compound, theory, remark, result
"IrSi (010) [Pnma]/Ba₄Ta₂O₉ (101̄0) [P6₃/m], lattice match 2", r²SCAN+rVV10, this method failed a lab check: work of separation, separation work 0.992 J/m^2
Sr₄As₂O (001) [I4/mmm]/RbBr (100) [Fm3̄m], r²SCAN+rVV10, -, separation work 0.634 J/m^2; shortest nearest-neighbor distance across the interface 3.11 Å; interface dipole 0.711 eV
HgCdTe₂ (001) [P4̄m2] [zincblende (100)]/ZnSb₂O₆ (100) [P4₂/mnm], r²SCAN+rVV10, -, separation work 0.515 J/m^2; shortest nearest-neighbor distance across the interface 2.70 Å; interface dipole -0.975 eV
"LaSb (100) [Fm3̄m]/Cu (100) [Fm3̄m], lattice match 3", r²SCAN+rVV10, -, separation work 1.73 J/m^2; shortest nearest-neighbor distance across the interface 2.57 Å; junction contact potential -0.719 eV